Calculations on interstitial Al in rutile GeO2 (space group P42/mnm) (charge +3) with PBEsol yield an Al–O distance to the 2 nearest O neighbors of 1.77 Å, a spring constant along the Al–O axis for each of the 2 nearest O atoms of 15.1 eV/Å², a d(Al–O) for the 3rd–6th nearest O atoms of 1.95 Å and an Al–O stretching force constant for the 3rd to 6th nearest O atoms of 2.5 eV/Å².